formula & space group & case & functional & remark & ¹⁷O HFC principal value A$_{ii}$ (lowest in magnitude) [MHz] & ¹⁷O HFC principal value A$_{ii}$ (second largest in magnitude) [MHz] & oxygen-17 hyperfine interaction tensor eigenvalue farthest from zero [MHz] & core contribution to the ¹⁷O Fermi contact term [MHz] \\
\hline
Mg1 O1 & Fm-3m & O vacancy, charge +1, spin 1/2, about Oh symmetry, nucleus: O with 6 Mg at 2.08 to 2.14 Å, 2.08 Å from the atom with the most spin, mean of 12 alike & DFT-HSE06 & - & -11.0 & -11.0 & -19.7 & 2.07 \\
monoclinic HfO$_{2}$ & - & substitutional Mn impurity at the Hf site, charge +2, spin 5/2, about C1 symmetry, nucleus: O with 1 Mn at 2.05 Å and 2 Hf at 2.29 to 2.39 Å, 2.05 Å from the atom with the most spin & DFT-HSE06 & - & 11.5 & 15.5 & -61.5 & 22.2 \\
alpha-quartz GeO$_{2}$ & - & O vacancy neighboring interstitial H, charge 0, spin 1/2, about C1 symmetry, nucleus: O with 2 Ge at 1.74 to 1.79 Å, 4.25 Å from the atom with the most spin & DFT-HSE06 & this charge is never the stable one & -43.6 & -44.7 & -78.1 & 8.38 \\
monoclinic ZrO2 & P21/c & C on O's site, charge +3, spin 1/2, on the O site with 3 Zr at a mean 2.09 Å, about C1 symmetry, nucleus: O with 4 Zr at 2.14 to 2.32 Å, 2.56 Å from the atom with the most spin & DFT-HSE06 & - & -8.05 & -8.24 & -16.8 & 1.79 \\
Ga1 In1 O4 Zn1 & P2/m & O self-interstitial, Ga and Zn ordered in rows, charge -1, spin 1/2, about Cs symmetry, nucleus: O with 1 Ga at 1.92 Å, 2 Zn at 1.95 to 1.96 Å and 1 O at 2.08 Å, part of the defect and with the most spin & DFT-HSE06 & this charge is never the stable one; the state is in doubt & 19.5 & 20.2 & -225 & 70.6 \\
alpha-quartz SiO$_{2}$ & - & substitutional C impurity at the Si site neighboring interstitial Cu, charge +2, spin 1/2, about C1 symmetry, nucleus: O with 2 Si at 1.62 to 1.64 Å, 2.49 Å from the atom with the most spin & DFT-HSE06 & - & -4.73 & -4.81 & -10.2 & 1.00 \\
sapphire (Al$_{2}$O$_{3}$) & - & substitutional Si impurity at the Al site neighboring an Al vacancy, charge 0, spin 1, about C1 symmetry, nucleus: O with 3 Al at 1.77 to 1.85 Å, 3.11 Å from the atom with the most spin & DFT-HSE06 & - & -0.89 & -1.41 & -14.9 & 3.80 \\
ordered Hf$_{0.5}$Zr$_{0.5}$O$_{2}$ & Pc & substitutional C impurity at the O site neighboring an O vacancy, polar orthorhombic phase, Hf and Zr in alternate (001) planes, charge +1, spin 1/2, on the O site with 2 Hf and 2 Zr at a mean 2.19 Å and the O site with 2 Hf and 2 Zr at a mean 2.19 Å, about C1 symmetry, nucleus: O with 2 Hf at 2.03 to 2.21 Å and 1 Zr at 2.11 Å, 2.53 Å from the atom with the most spin & DFT-HSE06 & this charge is never the stable one & -26.2 & -26.5 & -61.7 & 9.41 \\